{"compound": "lithium beryllium chloride Li2BeCl4", "space_group": "No. 121", "method": "r²SCAN", "avg. Bader vol. (Li) [Å^3]": 3.7, "avg. Bader vol. (Be) [Å^3]": 1.8, "avg. Bader vol. (Cl) [Å^3]": 35.1}
{"compound": "Mg2In", "space_group": "Pmmn", "method": "r²SCAN", "avg. Bader vol. (Mg) [Å^3]": 9.1, "avg. Bader vol. (In) [Å^3]": 49.8}
{"compound": "Cr-Rh-Cu compound CrRh5Cu2", "space_group": "No. 139", "method": "r²SCAN", "avg. Bader vol. (Cr) [Å^3]": 9.3, "avg. Bader vol. (Rh) [Å^3]": 14.8, "avg. Bader vol. (Cu) [Å^3]": 10.9}
{"compound": "potassium thallium fluoride KTl3F6", "space_group": "No. 14", "method": "r²SCAN", "avg. Bader vol. (K) [Å^3]": 19.2, "avg. Bader vol. (Tl) [Å^3]": 25.5, "avg. Bader vol. (F) [Å^3]": 16.4}
{"compound": "C5H9N2O8Y", "space_group": "No. 20", "method": "r²SCAN+rVV10", "avg. Bader vol. (N) [Å^3]": 17.5, "avg. Bader vol. (H) [Å^3]": 4.6, "avg. Bader vol. (Y) [Å^3]": 12.0, "avg. Bader vol. (C) [Å^3]": 6.5, "avg. Bader vol. (O) [Å^3]": 15.5}
{"compound": "Sr-Ir-Ga compound Sr2Ir2Ga", "space_group": "No. 15", "method": "r²SCAN", "avg. Bader vol. (Sr) [Å^3]": 19.0, "avg. Bader vol. (Ir) [Å^3]": 29.1, "avg. Bader vol. (Ga) [Å^3]": 19.1}
{"compound": "I5 K2 P1", "space_group": "No. 107", "method": "r²SCAN+rVV10", "avg. Bader vol. (K) [Å^3]": 24.6, "avg. Bader vol. (P) [Å^3]": 19.5, "avg. Bader vol. (I) [Å^3]": 49.6}
{"compound": "HfTiN2", "space_group": "P63/mmc", "method": "r²SCAN", "avg. Bader vol. (Hf) [Å^3]": 10.1, "avg. Bader vol. (Ti) [Å^3]": 9.4, "avg. Bader vol. (N) [Å^3]": 11.6}